According to r²SCAN+rVV10, a full inhibitor layer of phenylphosphonic acid (bound by PhPO3H2 → PC6H6O3* + ½ H2) on bare TiN(100) surface (1.78 nm² cell, 4.5 molecules per nm²) (remark: its electronic state is in doubt) has a mean surface-adsorbate O-Ti bond length of 2.06 Å, a mean Bader charge summed over the atoms of a molecule's largest adsorbed fragment of -0.70 e and a μ_cell(inhibited) − μ_cell(uninhibited), positive for the positive end outward of -0.08 e Å.